Cd$_2$BO$_3$F (Pnma) by DFT (r2SCAN) => volume 12.4 Å³/atom
VMgB$_3$ (Cmcm) by DFT (r2SCAN) => volume 9.3 Å³/atom
OsK$_3$Rb$_2$O$_6$ (C2/m) by hybrid DFT (HSE06) => calculated least direct gap 1.48 eV
ReCs$_6$P$_4$ (P6$_3$mc) by r²SCAN+rVV10 => electrons outside the atoms per formula unit 0.08
FeMg$_4$O$_5$ (P$\bar{1}$) by r²SCAN+U => electron mass (along a) 3.4 m_e
Fe$_2$Zn$_2$OTe$_3$ (P$\bar{4}$m2) by r²SCAN shifted to the HSE06 gap => calculated onset above band gap 0.24 eV, onset of direct absorption at 10 per μm 2.18 eV, direct absorption at 589 nm 8.4 per μm, efficiency of an ideal solar cell 0.5 μm thick by direct absorption 24.4 %
Zn$_2$Pd$_3$Ca (P6/mmm) by DFT (r2SCAN) => interband ε2 (3 eV) 6.5, interband ε2 (5 eV) 4.4
Pd4Ag3Au2 (C2/m) by DFT (r2SCAN) => unscreened plasma energy of free electrons 5.21 eV, least unscreened plasma energy over polarisations 4.88 eV, plasmonic quality −ε1/ε2 at 633 nm 0.39, sunlight absorbed by an opaque piece 36 %, daylight through a 10 nm film 28 %, width of hyperbolic range 0.00 eV